Calculated properties

We ran GGA-PBEsol on Mo1 Sb3 W1 (#8) and found that its volume is 20.7 Å³ per atom.

We ran r²SCAN+D3(BJ) on Bi2 S3 Te3 Y2 (#6) and found that its hole mass (harmonic mean over directions) is 0.540 m_e.

We ran r²SCAN+rVV10 on Hf4Ni4TlInSb2 (I-4) (remark: doubtful: it includes the strain energy of another functional's geometry) and found that its formation energy is -0.59 eV per atom.

We ran PET-OMAD-S (machine-learned potential) on Au1 C2 Ge1 Mo4 (#187) (-1.6% uniaxial strain along [11-20]) and found that its volume is 13.2 Å³ per atom.

When Mo1 N4 Ti3 (#166) (+1% biaxial strain in the (0001) plane) is calculated with r2SCAN meta-GGA, the strain normal to the (0001) plane is -0.907 %.

When Ir1 Ru3 Si5 W1 (#99) is calculated with HSE06 hybrid DFT, the density of states within about 0.2 eV of the Fermi level is 0.272 states/eV per atom.

When O9 Sb2 Sr3 Zn1 (#164) is calculated with DFT-LDA (remark: doubtful: it includes the strain energy of another functional's geometry), the formation energy is -2.50 eV per atom.

We ran r2SCAN meta-GGA on Zn2SeTe (Cm) and found that its volume is 25.6 Å³ per atom.